We ran DFT-r2SCAN on Ag3Au4Al2 [C2/m] and found that its Im ε_inter at ħω = 0.5 eV is 62, its Im ε_inter at ħω = 0.75 eV is 37, its Im ε_inter at ħω = 1 eV is 23, its Im ε_inter at ħω = 1.25 eV is 16, its Im ε_inter at ħω = 1.5 eV is 20 and its Im ε_inter at ħω = 2 eV is 13.